DFT results

According to r2SCAN+rVV10, a single Pd adatom on Si(111), with one H on each top Si atom (remark: the saddle lies beneath the surface) has a closest Si separation at the diffusion saddle point (lowest-barrier hop) of 2.39 Å and a transition-state height above the clean surface's topmost atom, for the lowest-barrier hop of -3.37 Å.